Calculated properties

formula & functional & remark & barrier height Φ$_{Bp}$ [eV] \\
\hline
crystalline Ta$_{3}$AlN$_{4}$/amorphous HfO$_{2}$, interfacial oxygen 4.5 nm⁻² & r²SCAN with HSE06 band edges & a learned potential made the glass; doubtful & 3.565 \\
Sn$_{3}$W/amorphous ZrO$_{2}$ & r²SCAN with HSE06 band edges & a learned potential made the glass; doubtful & 3.636 \\
crystalline Ti$_{3}$ZrC$_{4}$/amorphous ZrO$_{2}$, interfacial oxygen 2 nm⁻² & r²SCAN with HSE06 band edges & a learned potential made the glass; doubtful & 4.272 \\